Calculated properties

[DFT-r2SCAN] half-Heusler HfIrSb: r2SCAN electronic dielectric constant = 14.34
[DFT-r2SCAN] fluorite-type BaCl2: r2SCAN electronic dielectric constant = 2.78